Cr2TeO6, (001) film, about 9 Å thick, with Se for the outermost O by r²SCAN => DOS near EF (about ±0.2 eV) 0.287 states/eV per atom, DOS spin polarization near EF 78.96 %, largest local spin magnetic moment μ_spin 3.222 μB
trigonal Hf2ZrTiN4 (P3m1), (11-20) surface, 6.2 Å film by SOGGA => DOS near EF (about ±0.2 eV) 0.610 states/eV per atom
tetragonal Ni5GaSe2 (I4/mmm) by rVV10 => DOS near EF (about ±0.2 eV) 0.584 states/eV per atom, isotropic shear modulus μ (Hill approximation) 31.79 GPa, Young's modulus (Voigt–Reuss–Hill average) 80.83 GPa, c11 142.7 GPa, c12 41.71 GPa, c13 35.78 GPa
SbSe2 (P-3m1) by LDA => DOS near EF (about ±0.2 eV) 0.572 states/eV per atom, Fermi velocity averaged over the Fermi surface 4.636 10⁵ m/s
tetragonal MgTiAu4 (P4/mmm), (110) surface, 7.2 Å film by r²SCAN => DOS near EF (about ±0.2 eV) 0.773 states/eV per atom
monoclinic PdNb2S6 (C2/m), 2D form, 2 layers by rev-vdW-DF2 => DOS near EF (about ±0.2 eV) 0.161 states/eV per atom
monoclinic Sr2ScZrO6 (P21/c), (010) surface, 11.6 Å film by GGA-PBEsol => DOS near EF (about ±0.2 eV) 1.028 states/eV per atom
rhombohedral Ti3N (R-3c) by LDA => DOS near EF (about ±0.2 eV) 0.818 states/eV per atom
tetragonal BaRhB (P4/nmm) by OFR2 => DOS near EF (about ±0.2 eV) 0.553 states/eV per atom
tetragonal ScRhCuSi2 (I-4m2), (100) surface, 3.8 Å film by AM05 => DOS near EF (about ±0.2 eV) 0.637 states/eV per atom
hexagonal MoCo5 (P-62m), (10-10) surface, 15.1 Å film by GGA-PBEsol => DOS near EF (about ±0.2 eV) 1.249 states/eV per atom, DOS spin polarization near EF -30.51 %, largest local spin magnetic moment μ_spin 1.507 μB
tetragonal YTi2Co3 (P4/mmm), (110) surface, 8.4 Å film by BEEF-vdW => DOS near EF (about ±0.2 eV) 0.952 states/eV per atom
rhombohedral ZrV3C4 (R-3m) by LDA => DOS near EF (about ±0.2 eV) 0.494 states/eV per atom
hexagonal NbGe2 (P6422), (0001) surface, 6.8 Å film by r²SCAN => DOS near EF (about ±0.2 eV) 0.899 states/eV per atom
ZrTiSi, (001) surface slab, about 7 Å thick (on the ordered crystal's own axes), with Nb for the outermost Zr by MS-PBEl => DOS near EF (about ±0.2 eV) 0.861 states/eV per atom
orthorhombic CoPd2 (Immm), (110) surface, 10.9 Å film by AM05 => DOS near EF (about ±0.2 eV) 1.198 states/eV per atom, DOS spin polarization near EF -75.77 %, largest local spin magnetic moment μ_spin 2.100 μB
WPd4, (001) film, about 8 Å thick by rev-vdW-DF2 => DOS near EF (about ±0.2 eV) 0.863 states/eV per atom
tetragonal Ti2Au (I4/mmm), (001) surface, 11.1 Å film by r²SCAN => DOS near EF (about ±0.2 eV) 1.560 states/eV per atom
BaLaTe2 (R-3m), (11-20) surface, 11.6 Å film by r2SCAN+rVV10 (remark: doubtful) => DOS near EF (about ±0.2 eV) 0.559 states/eV per atom
tetragonal NbPdGa (I4mm) by GGA-PBEsol => DOS near EF (about ±0.2 eV) 0.390 states/eV per atom, Fermi velocity averaged over the Fermi surface 5.029 10⁵ m/s, isotropic shear modulus μ (Hill approximation) 76.90 GPa, Young's modulus (Voigt–Reuss–Hill average) 202.9 GPa, c11 278.9 GPa, c12 124.5 GPa
monoclinic Sc2Au6In (C2/m), (100) surface, 8.7 Å film by GGA-PBEsol => DOS near EF (about ±0.2 eV) 0.398 states/eV per atom
rhombohedral Al2AsSb (R-3m), (010) surface, 5.7 Å film by HSE => DOS near EF (about ±0.2 eV) 0.576 states/eV per atom
LuAg4 (I4/m), (110) surface, 9.4 Å film by BEEF-vdW => DOS near EF (about ±0.2 eV) 0.415 states/eV per atom
tetragonal Ti2Ru (I4/mmm), (100) surface, 4.6 Å film by r²SCAN => DOS near EF (about ±0.2 eV) 1.318 states/eV per atom
tetragonal TaRh2Al (I4/mmm), (100) surface, 6.1 Å film by LDA => DOS near EF (about ±0.2 eV) 0.883 states/eV per atom
tetragonal RuAl8 (I4/mmm), (110) surface, 11.9 Å film by GGA-PBEsol => DOS near EF (about ±0.2 eV) 0.480 states/eV per atom
NbCu2 (I4/mmm), (100) surface, 8.1 Å film by r2SCAN+SOC => DOS near EF (about ±0.2 eV) 0.766 states/eV per atom
tetragonal Pt (I4/mmm), (110) surface, 11.9 Å film by r2SCAN+SOC => DOS near EF (about ±0.2 eV) 1.137 states/eV per atom
Nb3W4Mo4, (100) surface slab, about 14 Å thick (on the ordered crystal's own axes) by HSE => DOS near EF (about ±0.2 eV) 0.433 states/eV per atom
Ga2Al3 (R-3m), (10-11) surface, 10.0 Å film by GGA-PBEsol => DOS near EF (about ±0.2 eV) 0.421 states/eV per atom
tetragonal Ba5Ag (P4/mmm), (110) surface, 8.8 Å film by GGA-PBEsol => DOS near EF (about ±0.2 eV) 1.540 states/eV per atom
orthorhombic CaLaNiCu (Amm2), (110) surface, 7.1 Å film by LDA => DOS near EF (about ±0.2 eV) 0.677 states/eV per atom